Formula, Space group, Case, Method, Remark, Result
Hf8C2N3, C2/m, "neutral N vacancy (site 1 of 2), 26-atom cell", GGA-PBEsol, -, electronic DOS in a window of about ±0.4 eV centered on the Fermi energy 0.509 states/eV per atom
Al3Ta2Hf4C3, "C2/c, #15", -, r2SCAN meta-GGA, -, electronic DOS in a window of about ±0.4 eV centered on the Fermi energy 0.311 states/eV per atom
Mg3WPt12, P4/mmm, "neutral Pt vacancy (site 5 of 5), 32-atom cell", optB86b-vdW, -, electronic DOS in a window of about ±0.4 eV centered on the Fermi energy 0.693 states/eV per atom
Ti4MnRh3, P4/mmm, "Ru substituting for Rh (next to 1 Mn, 5 Rh and 8 Ti), 1 in 12", r2SCAN meta-GGA, "doubtful: the cells may differ in a second way, such as a distortion that only some of them made, so their differences needn't come from the stated change", electronic DOS in a window of about ±0.4 eV centered on the Fermi energy 0.854 states/eV per atom
MgFeBi2O6, R3, "Ca substituting for Mg, 1 in 4", DFT-LDA, -, electronic DOS in a window of about ±0.4 eV centered on the Fermi energy 0.291 states/eV per atom; electron spin polarization in an energy window around EF -41.22 %; net spin magnetization integrated over the cell 13.5 μB; maximum site-projected spin moment 2.961 μB
Y6Ge2SnSe3, "P-1, #2", "antimony substitutional on germanium, on 1 of 6 sublattice sites", GGA-PBEsol, -, electronic DOS in a window of about ±0.4 eV centered on the Fermi energy 0.274 states/eV per atom
γ-Nb4N3, -, "cerium substitutional on niobium (4-fold site), 12.5% Ce doping", optB88-vdW, -, electronic DOS in a window of about ±0.4 eV centered on the Fermi energy 0.672 states/eV per atom
Cu5NiPt2, "Pbam, #55", "neutral nickel on the copper site (site 3 of 3), calculated in a cell of 32 atoms", r2SCAN+rVV10, -, electronic DOS in a window of about ±0.4 eV centered on the Fermi energy 0.773 states/eV per atom